Computed values

r²SCAN+rVV10 run on TiO2(101) (anatase type)–Ir(111) interface finished: interface distance d_int = 2.03 Å
r²SCAN+rVV10 run on La2O2Se (P-3m1) finished: E_f = -3.4 eV per atom
r²SCAN+rVV10 with HSE06 band edges run on 1L-Mo0.75W0.25Se2/1L-WSe2 finished: conduction band offset E_c(Mo0.75W0.25Se2) − E_c(WSe2) = -0.216 eV
r²SCAN+rVV10 run on trigonal Ta2C(0001) on top of tetragonal AgGaSe2(103) finished: shortest distance across the interface = 2.50 Å, dipole potential step across the interface = 0.281 eV